DFT results

Within rev-vdW-DF2//r²SCAN+rVV10, the reaction C6H13S* + H2O → HexSH + OH* at a full inhibitor layer of hexanethiol (bound by HexSH → C6H13S* + ½ H2; 6.1 per nm²) on pristine W(110) (supercell area of 1.48 nm²) (remark: r2SCAN+rVV10 missed its lab check on layers' densities and losses; a higher saddle may lie on the way; an unconfirmed saddle; the reference surface relaxed to a lower form; the saddle may be that of another motion) is found to have a transition-state energy (relative to the separated reactants) of 0.77 eV.
Sr:HfO2 in the non-polar Pbcn phase, with Sr on 3.12% of cation sites and compensating V_O on 1.56% of O sites (film constrained in plane to the (001) net of the polar phase, biaxially strained by -3%, own lowest-energy orientation, alloy modeled by one Hf31SrO63 SQS) was studied in HSE06 on r²SCAN+rVV10 geometries (remark: not checked against measurements), where its energy relative to the polar Pca21 film equals -53.5 meV per formula unit.
tetragonal (P42/nmc) Hf0.5Zr0.5O2 with Si on 6.25% of the cation sites (clamped to the polar phase's (111) plane at 0% biaxial strain, in its own lowest orientation, one quasi-random Hf15Zr15Si2O64 cell) was studied in r²SCAN+rVV10 (remark: the tetragonal cell is distorted, and is tetragonal only on average), where its effective coordination number of O equals 2.9 and its mean bond length of O equals 2.070 Å.
Ti-doped m-HfO2 (P21/c), 3.12 cat% Ti (zero stress, one Hf31TiO64 special quasirandom structure (SQS)) was studied in HSE06 (remark: not checked against measurements), where its shortest edge of the pseudocubic cell equals 5.118 Å, its middle edge of the pseudocubic cell equals 5.164 Å and its longest edge of the pseudocubic cell equals 5.298 Å.